{"formula": "HfZrCN", "sg": "No. 99", "xc": "r²SCAN", "lattice constant a [Å]": 3.263, "lattice constant c [Å]": 13.87}
{"formula": "hcp aluminum", "sg": "No. 194", "case": "substitutional niobium dopant, 5.56% Nb substitution", "xc": "r²SCAN", "lattice constant a [Å]": 2.807, "lattice constant c [Å]": 4.683, "mean distance from the doped site to its 12 nearest neighbours [Å]": 2.805, "change in volume per atom [%]": 0.025}